{"formula": "CaS4Y2", "sg": "P2/m", "xc": "r2SCAN+rVV10", "D_calc [g cm⁻³]": 3.28, "energy relative to the most stable decomposition products [meV atom⁻¹]": 38, "cohesive energy [eV per atom]": 5.72, "expt.": "CaS4Y2 (Yb3S4 type, Pnma): density = 3.48 g/cm³ (low-temperature modification, X-ray)"}
{"formula": "AlBiPtSe4", "sg": "Cmc21", "xc": "r2SCAN+rVV10", "D_calc [g cm⁻³]": 7.11, "energy relative to the most stable decomposition products [meV atom⁻¹]": 33, "cohesive energy [eV per atom]": 3.93}
{"formula": "HfCr2", "sg": "Fd-3m", "xc": "r2SCAN+rVV10", "D_calc [g cm⁻³]": 10.78, "energy relative to the most stable decomposition products [meV atom⁻¹]": 79, "cohesive energy [eV per atom]": 4.65, "N(EF) [per eV per atom]": 0.49, "expt.": "HfCr2 (C14, P63/mmc): density = 10.2 g/cm³"}
{"formula": "CoCuF7Sc", "sg": "P21/c", "xc": "r2SCAN+U", "D_calc [g cm⁻³]": 4.08, "energy relative to the most stable decomposition products [meV atom⁻¹]": 65}
{"formula": "CoGe", "sg": "P21/c", "xc": "r2SCAN", "D_calc [g cm⁻³]": 8.87, "energy relative to the most stable decomposition products [meV atom⁻¹]": 120, "cohesive energy [eV per atom]": 4.29, "N(EF) [per eV per atom]": 0.07, "expt.": "CoGe (Ni3Sn4 type, C2/m): density = 8.24 g/cm³ (pycnometric)"}
{"formula": "AuRu3Sc", "sg": "Pbcm", "xc": "r2SCAN", "D_calc [g cm⁻³]": 11.61, "energy relative to the most stable decomposition products [meV atom⁻¹]": 80, "cohesive energy [eV per atom]": 5.58, "N(EF) [per eV per atom]": 0.62}
{"formula": "LaTi4Pd2", "sg": "P4/nmm", "xc": "r2SCAN", "D_calc [g cm⁻³]": 6.65, "cohesive energy [eV per atom]": 4.80, "N(EF) [per eV per atom]": 0.683}
{"formula": "Sc2Si", "sg": "R-3", "xc": "r2SCAN", "D_calc [g cm⁻³]": 3.21, "energy relative to the most stable decomposition products [meV atom⁻¹]": 17, "cohesive energy [eV per atom]": 4.94, "N(EF) [per eV per atom]": 0.61}
{"formula": "GeN", "sg": "P-1", "xc": "r2SCAN", "D_calc [g cm⁻³]": 5.29, "energy relative to the most stable decomposition products [meV atom⁻¹]": 90, "cohesive energy [eV per atom]": 4.39}
{"formula": "KCo(HCO2)3", "sg": "C2/c", "xc": "r2SCAN+U", "D_calc [g cm⁻³]": 2.36, "energy relative to the most stable decomposition products [meV atom⁻¹]": 117}
{"formula": "BiGeS4", "sg": "P-1", "xc": "r2SCAN+rVV10", "D_calc [g cm⁻³]": 4.29, "energy relative to the most stable decomposition products [meV atom⁻¹]": 106, "cohesive energy [eV per atom]": 3.43}
{"formula": "Ti3Fe2N2", "sg": "I4/mmm", "xc": "r2SCAN", "D_calc [g cm⁻³]": 6.16, "energy relative to the most stable decomposition products [meV atom⁻¹]": 136, "cohesive energy [eV per atom]": 5.79, "N(EF) [per eV per atom]": 0.60}
{"formula": "AsAu2PZr", "sg": "P21/m", "xc": "r2SCAN+rVV10", "D_calc [g cm⁻³]": 11.05, "energy relative to the most stable decomposition products [meV atom⁻¹]": 42, "cohesive energy [eV per atom]": 4.64, "N(EF) [per eV per atom]": 0.29}
{"formula": "PdTa2O7", "sg": "C2/c", "xc": "r2SCAN+rVV10", "D_calc [g cm⁻³]": 8.49, "energy relative to the most stable decomposition products [meV atom⁻¹]": 31, "cohesive energy [eV per atom]": 6.42}
{"formula": "SiTi", "sg": "Pnma", "case": "without spin polarization", "xc": "r2SCAN", "D_calc [g cm⁻³]": 4.19, "cohesive energy [eV per atom]": 5.27, "N(EF) [per eV per atom]": 0.767, "expt.": "SiTi (FeB type, Pnma): density = 4.34 g/cm³"}
{"formula": "MgO25Ti14", "sg": "P1", "xc": "r2SCAN+U", "D_calc [g cm⁻³]": 3.86, "energy relative to the most stable decomposition products [meV atom⁻¹]": -1}